Computed values

| compound | case | method | remark | result |
|---|---|---|---|---|
| clean Mo(110) | reaction C3H4F3S* → C3H4F3* + S* at a full inhibitor layer of CF3C2H4SH (bound by CF3C2H4SH → C3H4SF3* + ½ H2; 5.9 per nm²), in-plane cell area 1.54 nm² | rev-vdW-DF2//r²SCAN+rVV10 | r2SCAN+rVV10 missed its lab check on layers' densities and losses; the products may lie far above their lowest places | ΔE_rxn to the adsorbed products -0.27 eV |
| amorphous HfO2 with 6.7 F per nm² | MoO2Cl2 adsorbed, 1.19 nm² cell, gas at 10 Pa | transition-state theory on optB88-vdW//r²SCAN+rVV10 | not checked against measurements; includes a rearrangement of the surface; one patch of a glass that a learned potential made; the slab has a lower form | log10 of the fractional coverage of physisorbed or chemisorbed intact molecules in equilibrium with the gas at 250 °C, not counting reactions -2.3 |
| clean Ru(0001) | bis(cyclopentadienyl)dimethylhafnium adsorbed on a full inhibitor layer of aniline (bound by aniline → C6H6N* + ½ H2; 1.9 per nm²), less one molecule per cell,, 1.57 nm² slab cell, gas phase at 10 Pa | transition-state theory on rev-vdW-DF2//r²SCAN+rVV10 | not checked against measurements; with estimated vibrations | log10 of the fractional coverage of physisorbed or chemisorbed intact molecules in equilibrium with the gas at 250 °C, not counting reactions -1.7 |
| clean Cu(111) | reaction Ru(tmm)(CO)3 → Ru(CO)3* + tmm* (Ru(tmm)(CO)3 = tricarbonyl(trimethylenemethane)ruthenium) at a full inhibitor layer of octylphosphonic acid (bound by OctPO3H2 → PC8H18O3* + ½ H2; 5.4 per nm²), less one molecule per cell,, 1.48 nm² slab cell, gas phase at 10 Pa | transition-state theory on rev-vdW-DF2//r²SCAN+rVV10 | not checked against measurements; a surface atom is drawn up, over an unknown barrier; from a constrained structure, not a true saddle; its electronic state is in doubt; the inhibitors move aside, over an unknown barrier; the reference layer relaxed to a lower form; with estimated vibrations | Arrhenius activation energy referenced to the adsorbed state at 250 °C 3.53 eV; log10[k(250 °C)/s⁻¹] for the adsorbed precursor state reacting -20.8; log10 of the reaction probability per surface collision at 250 °C -36.2 |
| wurtzite-structure (B4) CoO(0001) with 5.7 bridging OH per nm², standing in for the native oxide of cobalt | reaction Ru(tmm)(CO)3 → Ru(tmm)(CO)2* + CO (Ru(tmm)(CO)3 = tricarbonyl(trimethylenemethane)ruthenium) at a full inhibitor layer of butylphosphonic acid (bound by BuPO3H2 → PC4H10O3* + H*; 2.8 per nm²), less one molecule per cell,, in-plane cell area 1.40 nm² | r²SCAN+rVV10 | an unconfirmed saddle | net Bader charge of the reacting O atom at the TS -1.25 e; net Bader charge of the reacting Ru atom at the TS 0.88 e; net Bader charge of the reacting C atom at the TS 1.11 e |
| (0001) facet of hexagonal La2O3 bearing 10.0 hydroxyl (OH) groups per square nanometer | reaction HfCl4 → HfCl3* + Cl* at a full inhibitor layer of butanethiol (bound by BuSH + OH* → C4H9S* + H2O; 5.8 per nm²), in-plane cell area 1.20 nm² | HSE06-D3(BJ)//r²SCAN+rVV10 | not checked against measurements; an unconfirmed saddle; the inhibitors move aside, over an unknown barrier; the slab has a lower form; the surface has many forms, and lower ones may exist | energy of the transition state with respect to the separated reactants 1.47 eV; barrier height measured from the adsorbed state 1.89 eV; E_TS(inhibited) − E_TS(uninhibited), each at its best site 5.03 eV |
| clean W(110) | reaction C4H12NSi* → CH3* + C3H9NSi* at a full inhibitor layer of bis(dimethylamino)dimethylsilane (bound by SiMe2(NMe2)2 → SiC4H12N* + C2H6N*; 1.3 per nm²), in-plane cell area 1.48 nm² | transition-state theory on rev-vdW-DF2//r²SCAN+rVV10 | r2SCAN+rVV10 missed its lab check on layers' densities and losses; with estimated vibrations | forward Arrhenius activation energy at 250 °C 0.72 eV; log10 of the forward rate constant in s⁻¹ at 250 °C 6.0; log10 of the forward turnover frequency in s⁻¹ at 250 °C, neglecting the reverse reaction 6.0 |
| a-SiO2 slab with 4.1 surface OH per nm² | reaction O-[C3H9Si]* + Y(MeCp)3 → O-Y(MeCp)2* + [C3H9Si]MeCp (Y(MeCp)3 = tris(methylcyclopentadienyl)yttrium) at a full inhibitor layer of (dimethylamino)trimethylsilane (bound by SiMe3(NMe2) + H* → SiC3H9* + C2H7N; 2.8 per nm²), less one molecule per cell,, 1.45 nm² slab cell, gas phase at 10 Pa | transition-state theory on optB88-vdW//r²SCAN+rVV10 | not checked against measurements; a higher saddle may lie on the way; from a constrained structure, not a true saddle; one patch of a glass that a learned potential made; the slab has a lower form; with estimated vibrations | log10(r_net / s⁻¹) per site at 150 °C, competing reactions neglected -29.2; log10(r_net / s⁻¹) per site at 250 °C, competing reactions neglected -24.1; log10(r_net / s⁻¹) per site at 350 °C, competing reactions neglected -20.7 |
| bare TiN(100) | Si2Cl6 adsorbed on a full inhibitor layer of butanethiol (bound by BuSH → C4H9S* + ½ H2; 5.6 per nm²), 1.78 nm² cell | r²SCAN+rVV10 | not checked against measurements; the reference layer relaxed to a lower form | adsorption energy of the intact molecule, negative when bound -0.37 eV |
| a-Al2O3 slab with 7.2 surface OH per nm² | reaction MoCl5 → MoCl4* + Cl* at a full inhibitor layer of pinacolborane (bound by HBpin + H* → BC6H12O2* + H2; 2.7 per nm²), less one molecule per cell,, in-plane cell area 1.11 nm² | r²SCAN+rVV10 | not checked against measurements; one patch of a glass that a learned potential made; the slab has a lower form | reaction energy to the adsorbed products, relative to the separated reactants -0.88 eV |
| Si(100)-(2×1) with one Si–NH2 and one Si–H per dimer and all Si–NH2 sites along the same edge of the row | MoO2Cl2 adsorbed, in-plane cell area 1.18 nm² | rev-vdW-DF2//r²SCAN+rVV10 | not checked against measurements | adsorption energy of the intact molecule, negative when bound -1.08 eV |
| Mo native oxide, modeled as a-MoO3 with 4.1 OH/nm² | HfCl4 adsorbed on a full inhibitor layer of bis(dimethylamino)dimethylsilane (bound by SiMe2(NMe2)2 + H* → SiC4H12N* + C2H7N; 2.0 per nm²), less one molecule per cell,, 1.46 nm² slab cell, gas phase at 10 Pa | transition-state theory on r²SCAN+rVV10 | not checked against measurements; one patch of a glass that a learned potential made; with estimated vibrations | log10 of the fractional coverage of physisorbed or chemisorbed intact molecules in equilibrium with the gas at 250 °C, not counting reactions -2.1 |
| Si0.5Ge0.5(100), with OH on each dimer's Si and H on its Ge, on alternate sides of the row | reaction O-[C3H9Si]* + Ru(EtCp)2 → O-Ru(EtCp)* + [C3H9Si]EtCp (Ru(EtCp)2 = bis(ethylcyclopentadienyl)ruthenium) at a full inhibitor layer of (dimethylamino)trimethylsilane (bound by SiMe3(NMe2) + H* → SiC3H9* + C2H7N; 3.3 per nm²), less one molecule per cell,, 1.22 nm² cell, gas at 10 Pa | transition-state theory on optB88-vdW//r²SCAN+rVV10 | not checked against measurements; from a constrained structure, not a true saddle; one random arrangement of the alloy; the final products' energy is unknown; with estimated vibrations | log10(r_net / s⁻¹) per site at 150 °C, competing reactions neglected -50.7; log10(r_net / s⁻¹) per site at 250 °C, competing reactions neglected -41.3; log10(r_net / s⁻¹) per site at 350 °C, competing reactions neglected -35.0 |
| clean C54-TiSi2(001) surface | reaction C2H5O* + H2O → EtOH + OH* at a full inhibitor layer of ethanol (bound by EtOH → C2H5O* + H*; 5.1 per nm²), in-plane cell area 1.57 nm² | RPBE//r²SCAN+rVV10 | r2SCAN+rVV10 missed its lab check on layers' densities and losses; a barrierless path may exist; the reference surface relaxed to a lower form; the saddle may be that of another motion; the slab has a lower form; the surface rearranged as it relaxed | barrier height measured from the adsorbed state 0.32 eV; energy of the transition state with respect to the separated reactants 0.46 eV |
| bare Mo(110) vs. amorphous Al2O3 at an F density of 7.2 nm⁻² | initial uptake of bis(ethylbenzene)molybdenum with no inhibitor, P_prec = 10 Pa | transition-state theory on rev-vdW-DF2//r²SCAN+rVV10 (no better than guessing on published processes) | this method missed its lab check on sticking probabilities; first steps on ideal surfaces, not a film's selectivity; one patch of a glass that a learned potential made; the slab has a lower form; this approach missed its lab check on selectivity; uptake on Mo(110) may be too high; uptake on fluorinated Al2O3 is rough | uptake rate ratio, Mo(110) versus fluorinated Al2O3 (log10), at 150 °C 19.1; uptake rate ratio, Mo(110) versus fluorinated Al2O3 (log10), at 250 °C 16.2; uptake rate ratio, Mo(110) versus fluorinated Al2O3 (log10), at 350 °C 14.3 |
| distorted cubic TaN(100), bare | reaction Hf(NMe2)4 → C8H23HfN4* + H* (by C-H scission, with the H going to the surface's N; Hf(NMe2)4 = tetrakis(dimethylamido)hafnium), in-plane cell area 1.54 nm² | RPBE//r²SCAN+rVV10 | r2SCAN+rVV10 missed its lab check on barriers; a structure isn't fully relaxed; includes a rearrangement of the surface; its electronic state is in doubt; the ideal slab's distortion is peculiar to this cell | barrier height measured from the adsorbed state 1.50 eV |
| hydroxylated monoclinic ZrO2(-111), with 4.5 bridging OH per nm², carrying the product of Ru(C6H6)(chd) → Ru(C6H6)* + chd | reaction Ru(C6H6)* + H2 → RuH(C6H6·H)*, 1.33 nm² slab cell, gas phase at 10 Pa | transition-state theory on rev-vdW-DF2//r²SCAN+rVV10 | not checked against measurements; a lower path may exist; with estimated vibrations | Arrhenius activation energy referenced to the adsorbed state at 250 °C 0.47 eV; log10[k(250 °C)/s⁻¹] for the adsorbed precursor state reacting 7.4; log10 of the forward turnover frequency in s⁻¹ at 250 °C, neglecting the reverse reaction -1.1 |
| AlN(0001), with NH2 on three in four of the top Al atoms and NH3 on the rest, carrying the product of Mo(PhEt)2 → Mo(PhEt)* + PhEt | reaction Mo(PhEt)* + H2 → MoH(PhEt·H)*, 1.00 nm² slab cell, gas phase at 10 Pa | transition-state theory on r²SCAN+rVV10 | not checked against measurements; a higher saddle may lie on the way; a lower path may exist; its electronic state is in doubt; the adsorbed and transition states count from slightly different forms of the surface; the polar slab has an unscreened field; the precursor's own reaction is doubtful; the reference surface relaxed to a lower form; with estimated vibrations | log10 of the pre-exponential factor for the reaction from the adsorbed state in s⁻¹ at 250 °C 11.0; log10[k(250 °C)/s⁻¹] for the adsorbed precursor state reacting 2.8 |
| OH-terminated disordered RuO2 layer on Ru(0001) at 3.8 OH/nm², modelling native ruthenium oxide | full inhibitor layer of pyridine (bound by pyridine → pyridine*), in-plane cell area 1.57 nm², areal density of 1.9 molecules/nm² | RPBE//r²SCAN+rVV10 | r2SCAN+rVV10 missed its lab check on layers' densities and losses; its electronic state is in doubt; one more molecule would fit; one patch of a glass that a learned potential made | mean energy of reaction per molecule -0.09 eV |
| amorphous Ta2O5 with 4.7 OH nm⁻² after the reaction O-H* + MoOCl4 → O-MoOCl3* + HCl | reaction MoOCl3* + H2 → MoHOCl2* + HCl, 1.27 nm² slab cell, gas phase at 10 Pa | transition-state theory on rev-vdW-DF2//r²SCAN+rVV10 | not checked against measurements; one patch of a glass that a learned potential made; the precursor's own reaction is doubtful; the slab has a lower form | Arrhenius activation energy for desorption of the gaseous product at 250 °C 0.34 eV; log10 of the rate coefficient for desorption of the gaseous product in s⁻¹ at 250 °C 11.5 |
| Si(100)-(2×1), with one H on each dimer atom versus amorphous HfO2 with 6.7 OH per nm² | initial uptake of MoO2Cl2 with no inhibitor, precursor at 10 Pa | transition-state theory on r²SCAN+rVV10 (no better than guessing on published processes) | this method missed its lab check on sticking probabilities; first steps on ideal surfaces, not a film's selectivity; one patch of a glass that a learned potential made; the limits are for a further step that takes 1 s or no time; this approach missed its lab check on selectivity; uptake on H-terminated Si may be too low | lower limit of the log10 uptake rate ratio (H-terminated Si/HfO2) at 250 °C -10.8; lower limit of the log10 uptake rate ratio (H-terminated Si/HfO2) at 400 °C -9.2; lower limit of the log10 uptake rate ratio (H-terminated Si/HfO2) at 550 °C -8.1; upper limit of the log10 uptake rate ratio, H-terminated Si vs. HfO2, at 250 °C -7.9; upper limit of the log10 uptake rate ratio, H-terminated Si vs. HfO2, at 400 °C -7.1; upper limit of the log10 uptake rate ratio, H-terminated Si vs. HfO2, at 550 °C -6.5 |
| NiSi(010) (bare, space group Pnma, shortest axis b) | reaction MoO2Cl2 → MoOCl2* + O* at a full inhibitor layer of butanethiol (bound by BuSH → C4H9S* + H*; 4.4 per nm²), less one molecule per cell,, in-plane cell area 1.13 nm² | optB88-vdW//r²SCAN+rVV10 | not checked against measurements; from a constrained structure, not a true saddle; the reference layer relaxed to a lower form; the slab has a lower form; the top may be a constrained point on the way into the layer | energy of the transition state with respect to the separated reactants -0.39 eV; E_TS(inhibited) − E_TS(uninhibited), each at its best site 1.15 eV |
| a-Si3N4 surface bearing 4.3 NH2 groups and 4.3 NH groups per nm² | reaction N-H* + Ni(dmap)2 → N-Ni(dmap)* + Hdmap (Ni(dmap)2 = bis(1-dimethylamino-2-propoxo)nickel), in-plane cell area 2.33 nm² | ωB97M-V//r²SCAN+rVV10 | r2SCAN+rVV10 missed its lab check on barriers; a lower, reacted state exists; a structure isn't fully relaxed; its edge-sharing tetrahedra may be unusually reactive; its electronic state is in doubt; one patch of a glass that a learned potential made; the slab has a lower form | barrier height measured from the adsorbed state 1.10 eV |
| bare Rh(111) | reaction MoO2Cl2 → MoO2Cl* + Cl* at a full inhibitor layer of aniline (bound by aniline → C6H6N* + ½ H2; 3.0 per nm²), less one molecule per cell,, 0.99 nm² cell, gas at 10 Pa | transition-state theory on optB88-vdW//r²SCAN+rVV10 | not checked against measurements; its electronic state is in doubt; r2SCAN+rVV10's magnetism here may be an artefact; the product can fall back, so it assumes a further step that takes 1 s; with estimated vibrations | log10(r_net / s⁻¹) per site at 250 °C, competing reactions neglected -7.1; log10(r_net / s⁻¹) per site at 400 °C, competing reactions neglected -5.5; log10(r_net / s⁻¹) per site at 550 °C, competing reactions neglected -4.6 |